optB88-vdW//rev-vdW-DF2 predicts that the reaction Co(Me-amd)2(g) + 4 O2(g) → Co(s) + 4 CO2(g) + 4 HCN(g) + 7 H2(g) (Me-amd: N,N'-dimethylacetamidinate) (remark: this method missed its lab check, putting depositions too far uphill) has an electronic reaction energy of -9.57 eV, a reaction free energy with each gas at 1 bar (200 °C) of -17.24 eV, a reaction free energy with each gas at 1 bar (300 °C) of -18.51 eV and a reaction free energy with each gas at 1 bar (400 °C) of -19.80 eV.

optB88-vdW//rev-vdW-DF2 gives the reaction Cu(hfac)2(g) + 16/3 NH3(g) → Cu(s) + 3 C2H2(g) + 4 CO(g) + 8/3 N2(g) + 12 HF(g) (hfac: hexafluoroacetylacetonate) (remark: this method missed its lab check, putting depositions too far uphill) an electronic reaction energy of 8.00 eV, a reaction free energy with each gas at 1 bar (200 °C) of -4.63 eV, a reaction free energy with each gas at 1 bar (300 °C) of -6.98 eV and a reaction free energy with each gas at 1 bar (400 °C) of -9.35 eV.

rev-vdW-DF2 predicts that the reaction Ni(iPr-dad)2(g) + 9 HCHO(g) → Ni(s) + 7 CH3CCH(g) + 4 HCN(g) + 9 H2O(g) (iPr-dad: 1,4-diisopropyl-1,4-diazabutadiene) (remark: this method missed its lab check, putting depositions too far uphill) has an electronic reaction energy of 9.90 eV, a reaction free energy with each gas at 1 bar (200 °C) of 1.18 eV, a reaction free energy with each gas at 1 bar (300 °C) of -0.52 eV and a reaction free energy with each gas at 1 bar (400 °C) of -2.20 eV.

rev-vdW-DF2 gives the reaction Ru(C6H6)(chd)(g) + 12 NH3(g) → Ru(s) + 12 HCN(g) + 19 H2(g) (chd: 1,3-cyclohexadiene) (remark: this method missed its lab check, putting depositions too far uphill) an electronic reaction energy of 24.77 eV, a reaction free energy with each gas at 1 bar (200 °C) of 8.67 eV, a reaction free energy with each gas at 1 bar (300 °C) of 6.23 eV and a reaction free energy with each gas at 1 bar (400 °C) of 3.75 eV.

r2SCAN+rVV10//rev-vdW-DF2 predicts that the reaction WF6(g) + 3 chd(g) → W(s) + 3 C6H6(g) + 6 HF(g) (chd: 1,3-cyclohexadiene) (remark: this method missed its lab check, putting depositions too far uphill) has an electronic reaction energy of 2.54 eV, a reaction free energy with each gas at 1 bar (200 °C) of -0.87 eV, a reaction free energy with each gas at 1 bar (300 °C) of -1.53 eV and a reaction free energy with each gas at 1 bar (400 °C) of -2.20 eV.

r2SCAN+rVV10//rev-vdW-DF2 gives the reaction 2 NiCp2(g) + 3 Al(CH3)3(g) → Ni2Al3(s) + 69/14 CpH(g) + 61/14 CH4(g) (remark: this method missed its lab check, putting depositions too far uphill) an electronic reaction energy of -4.48 eV, a reaction free energy with each gas at 1 bar (200 °C) of -6.08 eV, a reaction free energy with each gas at 1 bar (300 °C) of -6.41 eV and a reaction free energy with each gas at 1 bar (400 °C) of -6.72 eV.